Simulation summary

With r2SCAN+rVV10, we obtain for silicon replacing aluminum paired with carbon replacing nitrogen at the 180-degree domain wall on (21-30) in wurtzite AlN (kinked IDB*, kink spacing 2½ cells, migrating by kink motion, charge state 0, defect at fractional coordinates (0.333, 0.667, 0) and (-0.333, 0.333, 0) of the nonpolar parent cell, one defect per 82 Å² of wall) (remark: not checked against measurements) a binding energy to the wall (positive if they attract) of 0.069 eV and a size of its energy difference between the two domains of 0.000 eV.
With rev-vdW-DF2, we obtain for SiCl3I on the Si-terminated (10-12) surface of NbSi2 (remark: this method missed its lab check) an adsorption energy (negative if bound) of -0.57 eV and a formation energy (against HCl(g), SiH4(g), HI(g) and H2(g)) of -3.57 eV.
With DFT-r2SCAN, we obtain for an In atom (bonded to 6 O; 3.84 Å from the defect) at interstitial H (charge +1; as a hydroxyl; nearest metals Zn at 2.3 Å, In at 2.6 Å, In at 2.6 Å, Zn at 2.6 Å and In at 2.9 Å) in a-InZnO (In:Zn = 2:1) (remark: not checked against measurements; a learned potential made the glass; without the cell's charged background, about 0.2 eV higher per unit of positive charge; with the core hole its sign may differ) an initial-state In 1s binding-energy shift (relative to its element's mean in the defect-free film) of 0.16 eV and an initial-state In 1s binding-energy shift (relative to the same atom without the defect) of 0.15 eV.
With r2SCAN+rVV10, we obtain for Sc+W co-substituted Hf0.5Zr0.5O2 with the tetragonal P42/nmc structure (cation-site fractions: 6.25% Sc, 3.12% W) (fully relaxed, single Zr15Hf14Sc2WO64 SQS) (remark: this method missed its lab check) a mean static permittivity (at fixed strain) of 52.4, a lowest principal static permittivity (at fixed strain) of 18.8, a middle principal static permittivity (at fixed strain) of 64.7 and a highest principal static permittivity (at fixed strain) of 73.7.